Computed values

| Compound | Theory | Remark | Segregation energy from its most stable site in bulk Au (negative if bound) [eV] |
|---|---|---|---|
| gallium grain-boundary diffusion along the CSL Σ5 (310)[001] symmetric tilt boundary in face-centred cubic gold | r2SCAN | this method missed its lab check | -0.56 |